[r²SCAN] intermetallic Y2Zn2InAl [No. 8]: relative change in magnetic moment per unit volumetric strain, (dM/M)/(dV/V) = -3.77, bulk modulus = 70.1 GPa
[r²SCAN] ordered Fe3Ge0.5Si0.5 [No. 123]: relative change in magnetic moment per unit volumetric strain, (dM/M)/(dV/V) = 0.94, bulk modulus = 147 GPa
[r²SCAN] Sc2Zn3 [Cmcm]: relative change in magnetic moment per unit volumetric strain, (dM/M)/(dV/V) = -0.72, bulk modulus = 79.9 GPa
[r²SCAN] Ti4Pd3Al2 [C2/m]: relative change in magnetic moment per unit volumetric strain, (dM/M)/(dV/V) = 1.78, bulk modulus = 140 GPa
[r²SCAN] silver aluminum chromium sulfide AgAlCr4S8 [No. 216]: relative change in magnetic moment per unit volumetric strain, (dM/M)/(dV/V) = 0.40, bulk modulus = 92.4 GPa
[r²SCAN] scandium tin bismuth nitride Sc4SnBiN [No. 63]: relative change in magnetic moment per unit volumetric strain, (dM/M)/(dV/V) = 0.50, bulk modulus = 86.0 GPa
[r²SCAN] intermetallic Hf2Fe3Ir [No. 166]: relative change in magnetic moment per unit volumetric strain, (dM/M)/(dV/V) = 1.02, bulk modulus = 179 GPa
[r²SCAN] lanthanum cobalt silicide La4CoSi [No. 2]: relative change in magnetic moment per unit volumetric strain, (dM/M)/(dV/V) = 2.18, bulk modulus = 36.3 GPa